According to RPBE//rev-vdW-DF2, the elementary step Ir(CH2CHCH2)2* + * → Ir(CH2CHCH2)(CH2CHCH)* + H* on Ir(211) (remark: this method puts whole depositions too far uphill) has a reaction energy (each species adsorbed separately) of -0.31 eV.
According to rev-vdW-DF2, H loss from adsorbed CH3C(CH2)(CH3)NH2 to give CH3C(CH2)2NH2* and H* on β-Mo2N(001) with Mo/N termination (remark: not checked against measurements) has a reaction energy (each species adsorbed separately) of -0.38 eV.
At the r2SCAN+rVV10 level, the reaction O-H* + Ru(tmm)(CO)3 → O-Ru(CO)3(tmm·H)* (Ru(tmm)(CO)3 = tricarbonyl(trimethylenemethane)ruthenium) on Cu2O(100) surface bearing 5.6 bridging OH groups per nm², representing the native oxide of copper (1.43 nm² supercell) (remark: not checked against measurements) shows a reaction energy (from the separated reactants to the adsorbed products) of -0.55 eV.
According to r2SCAN+rVV10, the reaction Si-O + H2 → Si-H + H-O of one molecule with one Si-O bond in non-crystalline Si2N2O (a single typical 1.65 Å bond between the attacked Si (bound to 1 O, 3 N) and the leaving O (bound to 2 Si, bond angle 115°)) (remark: this method missed its lab check on reaction energies; a learned potential made the glass; other bonds change too) has a reaction energy (from the free gas and the empty glass, negative if favourable) of 2.21 eV.
At the optB88-vdW//rev-vdW-DF2 level, *SiFCH3 → *SiCH3 + *F on the Ni/Si-terminated NiSi(111) facet (remark: not checked against measurements) shows a reaction energy (each species adsorbed separately) of -0.73 eV.
At the RPBE//rev-vdW-DF2 level, the reaction CH2C* → CH2* + C* on Si-terminated TiSi(210) (axes b < c < a) (remark: not checked against measurements; the surface itself rearranges) shows a reaction energy (each species adsorbed separately) of 0.83 eV.
At the RPBE//r2SCAN+rVV10 level, the etch step (*Si)2(*SiF)Si• + SF6(g) → (*Si)2(*SiF)SiF + SF5(g) (the dangling bond taking F from SF6) on Si(100)-(2×1) slab fully F-capped at the dimers, one F per dimer atom (1.18 nm² surface cell) (remark: not checked against measurements; its electronic state is in doubt) shows a reaction energy (from the separated reactants to the adsorbed products, before desorption) of -1.37 eV and a desorption energy of the gaseous product of -0.27 eV.
At the rev-vdW-DF2 level, Ir–ligand bond scission on Al/Ir-terminated IrAl(110) (Ir(cyclo[CH2CH2CHCHCH2CHCHCH])* → Ir* + cyclo[CH2CH2CHCHCH2CHCHCH]*) (remark: this method puts whole depositions too far uphill) shows a reaction energy (each species adsorbed separately) of 1.15 eV.
At the RPBE//rev-vdW-DF2 level, the elementary step MoO(OH)I2* + * → MoO2I2* + H* on Mo(321) (remark: this method puts whole depositions too far uphill; a bond is so stretched that an adsorbate may be little more than its pieces) shows a reaction energy (each species adsorbed separately) of -0.56 eV.
According to RPBE//rev-vdW-DF2, the reaction PFO* → PO* + F* on Rh(211) (remark: not checked against measurements) has a reaction energy (each species adsorbed separately) of -0.39 eV.
According to optB88-vdW//rev-vdW-DF2, CHOH(a) → CH(a) + OH(a) at the Al-terminated Al3Ti(110) surface (remark: not checked against measurements) has a reaction energy (each species adsorbed separately) of -1.93 eV.
At the r2SCAN+rVV10//rev-vdW-DF2 level, O2(ads) → 2 O(ads) on Cp-covered Ru(0001) (1.9 Cp nm⁻²) (surface cell area 1.59 nm²) (remark: not checked against measurements; an adsorbed state may be short-lived) shows a reaction energy (each species adsorbed separately) of -3.89 eV.